Within r²SCAN, ZrAu<sub>3</sub> (Pmmn) is found to have a computed E<sub>g</sub>^SOC of 0.00 eV.
Within r2SCAN+rVV10 with HSE06 band edges, a tin-site vacancy in Ag<sub>2</sub>BeSnSe<sub>4</sub> (I-4) (remark: further charges may be stable) is found to have a ZPL energy for electron capture by the +1 charge state of 0.98 eV, a Franck-Condon shift d<sub>FC</sub> for capture of an electron by a center of charge +1 of 0.35 eV, a mean phonon energy E<sub>ph</sub> for capture of an electron by the +1 charge state of 24 meV, a configuration-coordinate crossing-point barrier for electron capture by the +1 charge state of 0.28 eV, a free-to-bound emission peak (radiative electron capture, initial q = +1) of 0.63 eV and a FWHM at room temperature of the luminescence from electron capture by a centre of charge +1 of 0.33 eV.
Within DD-RSH-CAM, an interstitial hydrogen atom in thulium oxyiodide (TmOI) (P4/nmm) (remark: 4f levels left out) is found to have a (+1/−1) thermodynamic transition level above the valence band edge of 2.67 eV and a (+1/−1) thermodynamic transition level below the conduction band edge of 2.31 eV.
A (10-11)-oriented surface of NiNb<sub>3</sub>Se<sub>6</sub> (P6<sub>3</sub>22) (terminated by Se over Nb, Se, Se, Nb, Se and Ni) was studied in r²SCAN, where its work function equals 4.6 eV.
Within r2SCAN+rVV10 with HSE06 band edges, a sulfur-site vacancy in molybdenum sulfide selenide (MoSeS) (P-3m1) is found to have a ZPL for capture of a valence-band hole (initial charge state -1) of 0.95 eV, a Franck–Condon shift for hole capture at charge -1 of 0.07 eV, a peak emission energy E<sub>em</sub> for hole capture at charge -1 (if radiative) of 0.88 eV and an emission FWHM at room temperature for hole capture in charge state -1 of 0.14 eV.
Within r²SCAN, a neutral Nb vacancy in monoclinic AlNbO4 (C2/m) (Nb-rich) is found to have a formation energy of the unrelaxed defect of 17.95 eV and a variation of the total magnetic moment of 1 Bohr magnetons.
Sb on Si's site next to Zn on Si's site in diamond cubic Si (Fd-3m) was studied in r²SCAN, where its ΔE relative to the closest pair (lowest found, q = -1, d = 3.85 Å) equals 0.52 eV, its ΔE relative to the closest pair (lowest found, q = -1, d = 4.52 Å) equals 0.59 eV and its ΔE relative to the closest pair (lowest found, q = -1, d = 5.45 Å) equals 0.69 eV.
Within r²SCAN, the (110) surface of Ba2GdNbO6 (I4/m) (ending in O over GdNbO2, from the bulk band edges) is found to have a valence band maximum below the vacuum level of 5.5 eV.
Within r2SCAN+rVV10, a (100)-oriented surface of C<sub>8</sub>H<sub>10</sub>K<sub>2</sub>N<sub>2</sub>Zn (C2/c) (terminated by half a plane of K over H, from the bulk band edges) is found to have a valence band maximum below the vacuum level of 5.8 eV.
A substitutional carbon impurity at the arsenic site in In<sub>2</sub>AlAs<sub>3</sub> (I-4m2) (4f (0, 0.5, 0.57), growth limit minimizing the defect's ΔH<sub>f</sub>) was studied in r2SCAN+rVV10 with HSE06 band edges, where its defect formation energy at mid-gap equals 2.04 eV.
Within r2SCAN+U, tavorite iron fluorosulfate (C2/c) is found to have an E<sub>f</sub> of -1.8 eV/atom.
A (0001)-oriented surface of MgIrF<sub>6</sub> (R-3) (terminated by half a plane of Mg over 3 F) was studied in r²SCAN, where its E<sub>surf</sub> equals 0.6 J m⁻².
A neutral silicon-site vacancy in TaRuSi (Ima2) (4b lattice site, (x, y, z) = (0.25, 0.03, 0.58), Si-rich chemical potential limit) was studied in r²SCAN, where its E<sub>f</sub> equals 2.2 eV.
An interstitial hydrogen atom in zinc blende cadmium selenide was studied in r2SCAN+rVV10 with HSE06 band edges, where its (+1/0) thermodynamic transition level above the valence band edge equals 1.51 eV and its (+1/0) thermodynamic transition level below the conduction band edge equals 0.01 eV.
A (001)-oriented surface of layered perovskite Sr<sub>2</sub>MoO<sub>4</sub> (terminated by O over Sr) was studied in r²SCAN, where its mean in-plane tensile surface stress equals 1.6 N/m.
Within HSE06, the (110) surface of ZnAl2S4 (I-4) (ending in half a plane of AlS2 over ZnAlS2, from the bulk band edges) is found to have an E<sub>vac</sub> − E<sub>CBM</sub> of 3.7 eV.